We ran r2SCAN on a free-standing 3.04 nm thick (110) film of NiAl (Pm-3m) (15 atomic layers, with 8.6 H atoms/nm² adsorbed in an ordered layer on the top face, 300 K, current along [1-10]) (remark: not checked against measurements) and found that its width-normalized ballistic conductance is 27.5 G₀/nm, its conductance per unit cross-section in the ballistic limit is 0.703 ×10¹⁵ S/m², its (G_bal/A)/(G_bal/A)_bulk is 0.684, its conductivity ratio σ/σ_bulk assuming equal, constant relaxation times is 0.546 and its fraction of the adsorbate-free film's ballistic conductance along the same lattice direction is 0.786.

We ran ωB97M-V without VV10//ωB97X-D3(BJ) on gaseous TiF (name: titanium monofluoride) and found that its molecular dipole moment is 2.94 D.

When vacant O site near the boundary between non-crystalline SiO₂ and non-crystalline InGaZnO₄ (model 2) (1.8 Å into the amorphous SiO2 from interface 1, total charge 0, reaction: Si-Si + H2 → Si-H + H-Si) is calculated with RPBE (remark: one path at one site in one model; not checked against measurements), the E_TS − E_IS is 1.72 eV, the energy of the transition state relative to the final state is 2.73 eV and the reaction energy is -1.01 eV.

When a surface Ru atom (bonded to 9 Ru, and to Al of the adsorbate; level with the adsorbate-free surface's top heavy atom; one of 3 alike) beside reacted AlMe2Cl (split into CH3Al (on Ru), CH3 (on Ru) and Cl (on Ru)) on bare Ru(0001) surface (at a coverage of 0.99/nm²) is calculated with RPBE ΔSCF on r2SCAN+rVV10 geometries (remark: its lab check passed, but had no case like this; other products may be lower), the Ru 3d5/2 core-electron binding energy (CEBE) from E_F on a scale anchored to one measured line is 279.61 eV and the E_B(Ru 3d5/2) − E_B(substrate Ru 3d5/2) is -0.39 eV.

When the Nᵢ defect in bixbyite indium oxide (charge 0, spin 1/2, about C1 symmetry, nucleus: In with 5 O at 2.12 to 2.24 Å and 1 N at 2.16 Å, 2.16 Å from the atom with the most spin) is calculated with PBEsol on HSE06 geometries (remark: the isotropic part lacks core polarization), the indium-115 isotropic HFC constant is -41.8 MHz and the axial hyperfine parameter b for indium-115 (with A∥ = a + 2b) is 7.20 MHz.

We ran RPBE//rev-vdW-DF2 on the reaction CHNH2* → CNH2* + H* on Hf/N-terminated HfN(100) (remark: the program warned about an electronic state) and found that its E_TS − E_IS, with the adsorbed reactant as initial state is 1.37 eV.

We ran r2SCAN on an O atom (bonded to 2 In and 2 Zn; 2.95 Å from the defect) at an O vacancy (charge 0; the missing O was bonded to 3 In and 1 Zn; nearest metals In at 1.7 Å, In at 2.1 Å, Zn at 2.4 Å, In at 2.7 Å and Zn at 3.1 Å) in amorphous In-Ga-Zn oxide (In:Ga:Zn = 4:2:3) (remark: not checked against measurements; a learned potential made the glass; it may ionize in a larger cell; with the core hole its sign may differ) and found that its initial-state chemical shift of the O 1s binding energy from its mean in the defect-free film is -0.12 eV and its initial-state O 1s core-level shift (CLS) from the same atom's binding energy in the pristine structure is 0.14 eV.

We ran r2SCAN+rVV10 on an La_Zr–V_O pair at the 180° domain wall lying in the (010) plane of the polar o-phase (Pca2₁) of ZrO₂ (X_2^- mode changes sign across the DW, polar layers unshifted (locally Pbca), q = +1, pair at (0, 0, 0) and (0.25, -0.25, -0.25) in the nonpolar reference cell, O_3c site, 1 pair/54 Å² of DW, DW motion by O shifts across the cation plane) (remark: not checked against measurements) and found that its ΔE‡ for motion of the undefected domain wall, same area of wall is 0.656 eV.

We ran r2SCAN+rVV10 on aniline adsorbed on hydrogen-terminated 4H-SiC(0001) surface with one H bonded to each topmost Si (0.98 nm² surface unit cell) (remark: on the hexagonally stacked one of this polytype's two terraces) and found that its adsorption-induced change in cell dipole moment, positive with the positive end outward is -0.12 e Å, its zero-point correction to the adsorption energy, ΔE_ZPE is 0.02 eV and its adsorption entropy ΔS_ads at 250 °C and 1 bar, harmonic approximation is -157 J/(mol K).

We ran LAK on r2SCAN geometries on an O atom (bonded to 1 In, 1 Ga and 1 Zn at 1.85 to 2.09 Å) in amorphous In-Ga-Zn oxide (In:Ga:Zn = 1:3:2) (defect-free, quenched sample 2) (remark: such values missed their lab check; a learned potential made the glass) and found that its ¹⁷O NMR quadrupolar coupling parameter C_Q is 4.19 MHz.

We ran RPBE//r2SCAN+rVV10 on the reaction HCl(g) → Cl(surface) + 1/2 H2(g) on initially unpassivated InP(110) with chlorine adsorbed to an areal density of 4.1 atoms/nm² (surface unit cell of 1.47 nm²) (remark: r2SCAN+rVV10 missed its lab check on metals; a rebuilt layer, which a real surface needn't reach) and found that its coverage-averaged reaction energy, 0 → this coverage is -0.68 eV.

We ran PBEsol on rescaled r2SCAN geometries on a freestanding [2-1-10]-oriented nanowire, 0.58 nm in diameter, of palladium silicide (P-62m, no. 189) (12-atom Pd₈Si₄ repeat unit, axial transport at 300 K) (remark: not checked against measurements; partly reconstructed from the ideal cut; gapped, so only thermal carriers conduct and the value is very unsure) and found that its ballistic Landauer conductance is 1.23 G₀, its conductance per unit cross-section in the ballistic limit is 0.369 ×10¹⁵ S/m², its (G_bal/A)/(G_bal/A)_bulk is 1.05 and its conductivity ratio σ/σ_bulk assuming equal, constant relaxation times is 0.449.

When phosphorus replacing one titanium atom 1.0 Å below the silicon-terminated (021) face of C49-TiSi₂ (axes a < c < b, P relaxes off the site) is calculated with RPBE on rescaled rev-vdW-DF2 geometries (remark: the same calculation in rev-vdW-DF2 missed its lab check on pure metals; the real surface would probably be partly covered by its own adatoms; metastable, as the impurity lies lower away from the site; reference state: metastable, as a structure with a displaced host atom lies over 1 eV lower), the segregation energy E_seg with respect to the same type of site at a depth of 4.5 Å (negative if this site is favoured) is -1.83 eV.

When Ruddlesden-Popper-type Sr₃Ti₂O₇ in which Sr is partly replaced by La and Na (2 and 2, respectively, per 2 formula units) (lowest arrangement found, stress-free, space group Cc, the ideal Ruddlesden-Popper cell's axes a ≤ b) is calculated with PBEsol on r2SCAN+rVV10 geometries (remark: not checked against measurements), the mean O Born charge Z* parallel to a is -2.92 e, the average Born effective charge of O along the b axis is -2.92 e and the average Born effective charge of O along the c axis is -2.51 e.

We ran HSE06 on r2SCAN geometries on an O atom (bonded to 3 In and 1 Ga; 2.94 Å from the defect) at an O vacancy holding two H (charge +2; as one H on metal and a hydroxyl; the missing O was bonded to 2 In, 1 Ga and 1 Zn; nearest metals In at 1.6 Å, Ga at 2.4 Å, In at 2.5 Å, Zn at 2.8 Å and In at 3.7 Å) in a-In–Ga–Zn–O with cation ratio In:Ga:Zn = 4:1:1 (remark: such values missed their lab check; a learned potential made the glass) and found that its ¹⁷O NMR quadrupolar coupling parameter C_Q is 3.74 MHz.

We ran RPBE//r2SCAN+rVV10 on the reaction B(C2H5)3(g) → B(C2H5)2* + C2H5* (dissociative adsorption; B(C2H5)2 goes to the N atom and C2H5 to the Ga atom) at two top atoms that surface each other across a trough (bare Ga and bare N) on clean GaN (10-10) facet (surface cell area 1.32 nm²) (remark: not checked against measurements) and found that its adsorption energy before reaction (negative if bound) is 0.24 eV and its E_rxn (product vs. separated reactants) is -0.13 eV.

We ran transition-state theory with Eckart tunneling on PW6B95-D3(BJ)//ωB97X-D3(BJ) on the gas-phase reaction RuO4 + Si(NH2)(OSiH3)3 → RuO3(NHSi(OSiH3)3)(OH) (second reactant: a molecular model of an amino group on oxide; surface modeled: silicon oxynitride) (remark: not checked against measurements; spin-contaminated; part of the path wasn't followed, so the barrier may be higher) and found that its decadic logarithm of the reaction rate constant in cm³ per molecule per second at 100 °C in the high-pressure limit is -32.3, its decadic logarithm of the reaction rate constant in cm³ per molecule per second at 200 °C in the high-pressure limit is -28.9, its decadic logarithm of the reaction rate constant in cm³ per molecule per second at 300 °C in the high-pressure limit is -26.5 and its decadic logarithm of the reaction rate constant in cm³ per molecule per second at 400 °C in the high-pressure limit is -24.8.

We ran r2SCAN on a free-standing 0.49 nm diameter [110] nanowire of CuAl2 (I4/mcm) (11 atoms per repeat, as Al7Cu4) (remark: partly reconstructed from the ideal cut) and found that its g(E_F), electronic density of states per atom at the Fermi level is 0.194 states/(eV atom).

We ran r2SCAN with semicore states on an O atom (bonded to 2 Ga and 1 Zn at 1.85 to 2.04 Å) in amorphous Ga-Zn-O with Ga:Zn = 5:1 (defect-free, melt-quenched sample 2) (remark: such values missed their lab check; a learned potential made the glass; the sign means little, as η is near 1) and found that its ¹⁷O NMR quadrupolar coupling parameter C_Q is 4.20 MHz.

We ran HSE06 on r2SCAN geometries on an In atom (bonded to 6 O; 3.75 Å from the defect) at an O vacancy holding one H (charge -1; as H on metal; the missing O was bonded to 2 In and 2 Zn; nearest metals Zn at 2.0 Å, In at 2.3 Å, In at 2.4 Å, Ga at 2.5 Å and Zn at 2.6 Å) in a-In–Ga–Zn–O with cation ratio In:Ga:Zn = 3:1:1 (remark: such values missed their lab check, which had only other elements; a learned potential made the glass; it may ionize in a larger cell; metals trap two of the electrons, and in HSE06 such forms are almost never as stable as charge +1) and found that its QCC C_Q for In-115 is -199 MHz.

When the Scᵢ defect in c-silicon (charge +1, spin 1, about C3v symmetry, nucleus: Sc with 10 Si at 2.50 to 2.82 Å, part of the defect and with the most spin) is calculated with HSE06 (remark: the ground state is unsure), the atomic spin population (Voronoi partitioning) is 0.559 electrons, the atomic s spin population ρ_s (PAW sphere) is 0.008 electrons, the p-orbital spin population in the atom's PAW sphere is 0.011 electrons and the atomic d spin population ρ_d (PAW sphere) is 0.477 electrons.

When ZnEt2 adsorbed on hydroxylated monoclinic HfO2(-111), with 2.3 terminal OH and 2.3 bridging OH per nm² (coverage 0.76 × 10¹⁴ cm⁻², molecular state) is calculated with r2SCAN+rVV10, the minimum C-Hf distance between adsorbate C and surface Hf is 2.61 Å, the minimum H-Hf distance between adsorbate H and surface Hf is 2.29 Å, the minimum Zn-O distance between adsorbate Zn and surface O is 2.05 Å, the largest change in d(Zn–C) from the free to the adsorbed molecule is 0.136 Å and the largest change in d(C–H) from the free to the adsorbed molecule is 0.010 Å.

We ran r2SCAN+rVV10 on the ligand transfer F* + TiCl4 → Cl* + TiFCl3, which hands Cl to the added Zr atom (originally bonded to 6 F) on β-ZrF₄(100) with one ZrF₄ adunit (surface unit cell of 1.54 nm²) (remark: the saddle may be that of another motion) and found that its change in zero-point energy from the adsorbed state to the transition state is -0.01 eV and its change in zero-point energy from the separated reactants to the transition state is 0.03 eV.

When an O atom (of a hydroxyl; neighbours In at 2.18 Å (which has 5 O), In at 2.26 Å (4 O); H at 0.975 Å; 0.98 Å from the defect) at interstitial H (charge -1; as a hydroxyl; nearest metals Ga at 2.4 Å, In at 2.5 Å, Zn at 2.6 Å, In at 2.6 Å and Ga at 3.5 Å) in amorphous InGaZnO₄ quenched at 3 K/ps is calculated with r2SCAN (remark: such values missed their lab check; a learned potential made the glass; metals trap two of the electrons, and in HSE06 such forms are almost never as stable as charge +1; includes a lasting rearrangement of the glass), the ¹⁷O NMR quadrupolar coupling parameter C_Q is -5.68 MHz and the EFG asymmetry parameter η is 0.78.

When the reaction O-H* + Hf(NMe2)4 → O-Hf(NMe2)3* + HNMe2 (Hf(NMe2)4 = tetrakis(dimethylamido)hafnium) at a full inhibitor layer of (dimethylamino)trimethylsilane (bound by SiMe3(NMe2) + H* → SiC3H9* + C2H7N; 3.4 per nm²), less one molecule per cell, on amorphous TiO₂ surface with an OH density of 4.1 nm⁻² (1.46 nm² surface unit cell) is calculated with optB88-vdW//r2SCAN+rVV10 (remark: not checked against measurements; one patch of a glass that a learned potential made), the energy of the transition state with respect to the separated reactants is -1.11 eV, the reaction barrier from the adsorbed state is 0.05 eV, the transition-state energy difference between the inhibited and uninhibited surfaces (inhibited − uninhibited, each at its best site) is 1.06 eV, the E(adsorbed products) − E(separated reactants) is -2.29 eV and the energy of the separated products relative to the separated reactants is -1.53 eV.

We ran PBE0-D3(BJ)//ωB97X-D3(BJ) on cleavage of the GaCl(PH₃)–Cl bond in gas-phase GaCl₂(PH₃) (remark: not checked against measurements) and found that its bond strength (BDE, 0 K) is 2.43 eV.

When an O atom (bonded to 4 In at 2.16 to 2.21 Å) in amorphous In-Ga-Zn oxide (In:Ga:Zn = 3:1:2) (defect-free, quenched sample 2) is calculated with HSE06 on r2SCAN geometries (remark: such values missed their lab check; a learned potential made the glass), the ¹⁷O NMR quadrupolar coupling parameter C_Q is 2.30 MHz.

We ran a collision-limit estimate on PBE0-D3(BJ) on the gas-phase reaction Ge(NMe2)4 → Ge(NMe2)3 + NMe2 (remark: not checked against measurements) and found that its log10 of an upper bound on the high-pressure rate constant in s⁻¹ at 200 °C is -10.3, its log10 of an upper bound on the high-pressure rate constant in s⁻¹ at 300 °C is -4.8 and its log10 of an upper bound on the high-pressure rate constant in s⁻¹ at 400 °C is -1.0.

We ran transition-state theory on r2SCAN+rVV10 on the reaction Si-O + H2O → Si-OH + H-O of one molecule with one Si-O bond in a-Y₂Si₂O₇ (for cleavage of one 1.7 Å bond chosen for its low final-state energy, with attack on Si bound to 4 O and the leaving O bridging 2 Si and 1 Y at 128° and 139° to the cleaved bond) (remark: not checked against measurements; a learned potential made the glass; other bonds change too; the highest of 3 saddles; the H passes by way of another atom; includes the molecule's move from another atom, where it may react more easily; rough, as the saddle's unstable mode wasn't resolved; no tunnelling or back reaction) and found that its log₁₀ A (pre-exponential factor A in s⁻¹, with zero-point correction, 25 °C) is 13.1, its log₁₀ A (pre-exponential factor A in s⁻¹, with zero-point correction, 400 °C) is 12.6 and its log₁₀ A (pre-exponential factor A in s⁻¹, with zero-point correction, 900 °C) is 12.5.

We ran optB88-vdW//rev-vdW-DF2 on the reaction SiH3OC(CF3)(CHC(CF3)(O))* → hfac* + SiH3* on Ir(211) (hfac: hexafluoroacetylacetonate) (remark: the same calculation in rev-vdW-DF2 missed its lab check; it probably has a faster way to split; only an estimate, as no saddle converged; a reactant or product has no intact minimum; further bonds break past the saddle) and found that its E_TS − E_IS, with the adsorbed reactant as initial state is 0.38 eV and its apparent activation energy relative to the gas-phase reactant is -2.35 eV.

We ran harmonic transition-state theory on rev-vdW-DF2 on SiN* → N* + Si* on Mo(110) (remark: this method missed its lab check on barriers) and found that its log10(k_1/s⁻¹), forward step, T = 200 °C is 9.8, its log10(k_1/s⁻¹), forward step, T = 300 °C is 10.4, its log10(k_1/s⁻¹), forward step, T = 400 °C is 10.7 and its lg(k_rev/s⁻¹) at 300 °C, site-normalised, unit coverages is 6.7.

When manganese on a lattice site in cubic C (Fd-3m, No. 227) (charge state -1, free-carrier scattering neglected) is calculated with PBEsol (partly with r2SCAN force constants) + T-matrix and Boltzmann transport (remark: the same calculation in r2SCAN missed its lab check on dopants that give free carriers; from a small supercell, whose images affect the defect strongly), the critical defect density n_c for a 10% loss of lattice thermal conductivity (LTC) at 300 K is 1.5e+18 per cm³ and the critical defect density n_c for a 50% loss of lattice thermal conductivity (LTC) at 300 K is 2.4e+19 per cm³.